Calculated properties

When a Cl–Fe defect pair (Cl_O–Fe_Ga) in beta-Ga₂O₃ (charge +1, spin 5/2, on the O site with 3 Ga at a mean 1.91 Å and the Ga site with 6 O at a mean 2.00 Å, about C1 symmetry, nucleus: O with 2 Ga at 1.84 to 1.95 Å and 1 Fe at 1.95 Å, 1.95 Å from the atom with the most spin) is calculated with r2SCAN on HSE06 geometries (remark: in a test radical the isotropic part was over 25% off the all-electron value), the ¹⁷O isotropic hyperfine coupling constant is -17.0 MHz and the ¹⁷O anisotropic hfi parameter (A∥ − a)/2 is -2.72 MHz. We ran DD-PBE0 on HSE06 geometries on F on O's site next to Sc on Mg's site in MgO (space group Fm-3m) (charge 0, spin 1, about Cs symmetry, nucleus: O with 6 Mg at 2.10 to 2.13 Å, 4.56 Å from the atom with the most spin, mean of 2 alike) (remark: the ground state is unsure) and found that its ¹⁷O isotropic hyperfine coupling constant is -12.0 MHz, its ¹⁷O anisotropic hfi parameter (A∥ − a)/2 is -0.67 MHz, its quadrupolar coupling constant χ of oxygen-17 is 0.33 MHz and its site spin magnetisation (Voronoi-cell integration) is 0.011 electrons. We ran DFT-HSE06 on a Ge–Ge defect pair (Ge_Al–Ge_Al) in alpha-Al₂O₃ (charge -1, spin 1/2, about C1 symmetry, nucleus: O with 3 Al at 1.82 to 1.94 Å and 1 Ge at 2.04 Å, 2.04 Å from the atom with the most spin) (remark: this charge is never the stable one) and found that its ¹⁷O isotropic hyperfine coupling constant is -162 MHz, its ¹⁷O anisotropic hfi parameter (A∥ − a)/2 is -25.7 MHz, its quadrupolar coupling constant χ of oxygen-17 is 2.21 MHz, its quadrupolar asymmetry parameter η_Q is 0.60, its site spin magnetisation (Voronoi-cell integration) is 0.155 electrons and its l = 0 projected spin population in the atom's PAW sphere is 0.018 electrons. We ran DD-PBE0 on HSE06 geometries on a La–vacancy defect pair (La_Zr–V_O) in baddeleyite (ZrO₂) (charge 0, spin 1/2, on the O site with 3 Zr at a mean 2.09 Å, about C1 symmetry, nucleus: O with 4 Zr at 2.16 to 2.31 Å, 5.65 Å from the atom with the most spin) and found that its ¹⁷O isotropic hyperfine coupling constant is -18.2 MHz, its ¹⁷O anisotropic hfi parameter (A∥ − a)/2 is -1.90 MHz, its quadrupolar coupling constant χ of oxygen-17 is -0.93 MHz and its site spin magnetisation (Voronoi-cell integration) is 0.015 electrons. When a Sc–Ta defect pair (Sc_Hf–Ta_Hf) in monoclinic HfO₂ (charge +1, spin 1/2, about C1 symmetry, nucleus: O with 2 Hf at 2.14 to 2.24 Å and 1 Sc at 2.19 Å, with the most spin) is calculated with DD-PBE0 on HSE06 geometries, the ¹⁷O isotropic hyperfine coupling constant is -41.8 MHz, the ¹⁷O anisotropic hfi parameter (A∥ − a)/2 is -120 MHz, the quadrupolar coupling constant χ of oxygen-17 is -14.1 MHz and the site spin magnetisation (Voronoi-cell integration) is 0.807 electrons. We ran r2SCAN on HSE06 geometries on substitutional Tc on the Ti site (Tc_Ti) in rutile (TiO₂) (charge -2, spin 3/2, about Cs symmetry, nucleus: O with 2 Ti at 1.86 to 1.94 Å and 1 Tc at 2.05 Å, 2.05 Å from the atom with the most spin, mean of 2 alike) (remark: this charge is never the stable one; in a test radical the isotropic part was over 25% off the all-electron value) and found that its ¹⁷O isotropic hyperfine coupling constant is -2.25 MHz and its ¹⁷O anisotropic hfi parameter (A∥ − a)/2 is -1.66 MHz. When a N–N defect pair (N_O–N_O) in HfZrO₄ (space group Pc) (polar orthorhombic phase, Hf and Zr in alternate (001) planes, charge -1, spin 1/2, on the O site with 2 Hf and 1 Zr at a mean 2.11 Å and the O site with 2 Hf and 2 Zr at a mean 2.19 Å, about C1 symmetry, nucleus: O with 2 Zr at 2.14 to 2.26 Å and 2 Hf at 2.15 to 2.25 Å, 2.79 Å from the atom with the most spin) is calculated with PBEsol on HSE06 geometries (remark: this charge is never the stable one), the ¹⁷O isotropic hyperfine coupling constant is -9.14 MHz, the ¹⁷O anisotropic hfi parameter (A∥ − a)/2 is -4.55 MHz, the quadrupolar coupling constant χ of oxygen-17 is -1.51 MHz and the site spin magnetisation (Voronoi-cell integration) is 0.029 electrons. We ran DD-PBE0 on HSE06 geometries on a N–Si defect pair (N_O–Si_Hf) in hafnon (HfSiO₄) (charge -2, spin 1/2, about C1 symmetry, nucleus: O with 1 Si at 1.60 Å and 1 Hf at 2.01 Å, 2.55 Å from the atom with the most spin) and found that its ¹⁷O isotropic hyperfine coupling constant is -15.2 MHz, its ¹⁷O anisotropic hfi parameter (A∥ − a)/2 is -3.41 MHz, its quadrupolar coupling constant χ of oxygen-17 is -3.54 MHz and its site spin magnetisation (Voronoi-cell integration) is 0.027 electrons. When a N–N defect pair (N_O–N_O) in bixbyite Y₂O₃ (charge -1, spin 1/2, about C2 symmetry, nucleus: O with 4 Y at 2.25 to 2.37 Å, 2.97 Å from the atom with the most spin, mean of 2 alike) is calculated with r2SCAN on HSE06 geometries (remark: this charge is never the stable one; in a test radical the isotropic part was over 25% off the all-electron value), the ¹⁷O isotropic hyperfine coupling constant is -1.66 MHz and the ¹⁷O anisotropic hfi parameter (A∥ − a)/2 is -1.49 MHz. We ran r2SCAN on HSE06 geometries on a Hf–P defect pair (Hf_Ge–P_Ge) in α-quartz GeO₂ (charge 0, spin 1/2, about C1 symmetry, nucleus: O with 2 Ge at 1.73 to 1.79 Å, 1.79 Å from the atom with the most spin, the lower in isotropic coupling's size of 2 such) (remark: this charge is never the stable one; in a test radical the isotropic part was over 25% off the all-electron value) and found that its ¹⁷O isotropic hyperfine coupling constant is -51.4 MHz and its ¹⁷O anisotropic hfi parameter (A∥ − a)/2 is -20.4 MHz. We ran DFT-HSE06 on a Ga–Ga defect pair (Ga_Sn–Ga_Sn) in rutile SnO₂ (charge -1, spin 1/2, about Cs symmetry, nucleus: O with 2 Ga at 2.17 Å and 1 Sn at 2.18 Å, with the most spin) and found that its ¹⁷O isotropic hyperfine coupling constant is -51.6 MHz, its ¹⁷O anisotropic hfi parameter (A∥ − a)/2 is -134 MHz, its quadrupolar coupling constant χ of oxygen-17 is -13.8 MHz, its quadrupolar asymmetry parameter η_Q is 0.13, its site spin magnetisation (Voronoi-cell integration) is 0.927 electrons and its l = 0 projected spin population in the atom's PAW sphere is 0.013 electrons. We ran DD-PBE0 on HSE06 geometries on a Hf–Hf defect pair (Hf_La–Hf_La) in A-La₂O₃ (charge +1, spin 1/2, about C1 symmetry, nucleus: O with 1 Hf at 2.05 Å and 3 La at 2.39 to 2.46 Å, 2.05 Å from the atom with the most spin, mean of 2 alike) (remark: this charge is never the stable one) and found that its ¹⁷O isotropic hyperfine coupling constant is -4.04 MHz, its ¹⁷O anisotropic hfi parameter (A∥ − a)/2 is -4.45 MHz and its site spin magnetisation (Voronoi-cell integration) is 0.068 electrons. We ran DD-PBE0 on HSE06 geometries on Zn on Ti's site in tetragonal SrTiO3 (space group I4/mcm) (charge -1, spin 1/2, about C1 symmetry, nucleus: O with 1 Ti at 1.82 Å, 1 Zn at 2.05 Å and 4 Sr at 2.68 to 2.84 Å, 2.93 Å from the atom with the most spin, mean of 2 alike) (remark: this charge is never the stable one; some of the distortion may be the host's own) and found that its ¹⁷O isotropic hyperfine coupling constant is -2.94 MHz, its ¹⁷O anisotropic hfi parameter (A∥ − a)/2 is -2.09 MHz, its quadrupolar coupling constant χ of oxygen-17 is -1.10 MHz and its site spin magnetisation (Voronoi-cell integration) is 0.011 electrons. We ran DD-PBE0 on HSE06 geometries on a Zr–Li defect pair (Zr_Si–Liᵢ) in α-quartz SiO₂ (charge 0, spin 1/2, about C2 symmetry, nucleus: O with 1 Si at 1.58 Å, 1 Li at 1.82 Å and 1 Zr at 2.08 Å, 2.08 Å from the atom with the most spin, mean of 2 alike) and found that its ¹⁷O isotropic hyperfine coupling constant is -4.35 MHz, its ¹⁷O anisotropic hfi parameter (A∥ − a)/2 is -4.40 MHz, its quadrupolar coupling constant χ of oxygen-17 is -2.95 MHz and its site spin magnetisation (Voronoi-cell integration) is 0.059 electrons. When a La–La defect pair (La_Zr–La_Zr) in ZrSiO₄ (space group I4₁/amd) (charge -1, spin 1/2, about Cs symmetry, nucleus: O with 1 Si at 1.60 Å and 2 La at 2.32 to 2.38 Å, 2.9 Å from the atom with the most spin) is calculated with PBEsol on HSE06 geometries, the ¹⁷O isotropic hyperfine coupling constant is -7.69 MHz, the ¹⁷O anisotropic hfi parameter (A∥ − a)/2 is -20.1 MHz, the quadrupolar coupling constant χ of oxygen-17 is 2.38 MHz and the site spin magnetisation (Voronoi-cell integration) is 0.129 electrons.